DFT results

InSb3SeTe5 (space group Pm)
functional: SevenNet-0+D3(BJ) (machine-learned potential)
formation energy: -0.22 eV per atom

Ca6As2I3Br3 (space group P-4m2)
functional: DFT-PBEsol
formation energy: -1.74 eV per atom

Sr2HfZrO6 (space group I4/m)
functional: DFT-PBE
formation energy: -3.30 eV per atom

TaMoSe4 (space group Cm), sheet, 1 layer
functional: rev-vdW-DF2
formation energy: -0.65 eV per atom

La3YAl4O12 (space group Im-3m)
functional: DFT-PBEsol
formation energy: -3.39 eV per atom

HfGeSi4N8 (space group I-4)
functional: DFT-PBE
formation energy: -0.87 eV per atom

Zn2NCl (space group P3m1)
functional: r2SCAN+D3(BJ)
remark: doubtful: it includes the strain energy of another functional's geometry
formation energy: -0.44 eV per atom

BaMn2P2 (space group I4/mmm)
functional: PET-OMat-S (machine-learned potential)
formation energy: -0.80 eV per atom

Au5Bi (space group R32)
functional: DFT (LDA)
formation energy: 0.09 eV per atom

TiGe2O6 (space group C2)
functional: DFT-PBE
formation energy: -2.05 eV per atom

NaLiTaNbO6 (space group R3)
functional: SCAN
remark: doubtful: it includes the strain energy of another functional's geometry
formation energy: -2.89 eV per atom

In2Ga4Se3S3 (space group Cm), isolated sheet, 1 layer
functional: PET-OMAD-S+D3(BJ) (machine-learned potential)
formation energy: -0.48 eV per atom

ScGaO3 (space group C2/m)
functional: MACE-MPA-0+D3(BJ) (machine-learned potential)
formation energy: -2.94 eV per atom

MgTiAgTl (space group F-43m)
functional: RPBE
remark: doubtful: it includes the strain energy of another functional's geometry
formation energy: 0.10 eV per atom

HfTiSSe3 (space group C2/m)
functional: DFT (r2SCAN)
remark: doubtful: it includes the strain energy of another functional's geometry
formation energy: -1.49 eV per atom

InGaPSb (space group R3m)
functional: MACE-MPA-0 (machine-learned potential)
formation energy: -0.10 eV per atom

YScTaNbO8 (space group P2)
functional: DFT-PBE
remark: doubtful: it includes the strain energy of another functional's geometry
formation energy: -3.18 eV per atom

MoReSe4 (space group Cm), isolated sheet, 1 layer
functional: PBE+D3(BJ)
formation energy: -0.29 eV per atom

HfZrGe2O8 (space group I-4)
functional: DFT-PBEsol
remark: doubtful: it includes the strain energy of another functional's geometry
formation energy: -2.68 eV per atom

Mo3AlC2 MAX phase
functional: DFT-PBEsol
formation energy: -0.10 eV per atom

Hf2SiGeO8 (space group Cmmm)
functional: DFT-PBEsol
formation energy: -2.86 eV per atom

Fe2PtNi9 (space group P4/mmm)
functional: DFT (r2SCAN)
remark: doubtful: it includes the strain energy of another functional's geometry
formation energy: -0.10 eV per atom

Cr4MoW3N8 (space group P-3m1)
functional: PET-OMat-S (machine-learned potential)
formation energy: -0.44 eV per atom

CrGaS2Br2 (space group Pmm2)
functional: DFT (LDA)
remark: doubtful: it includes the strain energy of another functional's geometry
formation energy: -0.92 eV per atom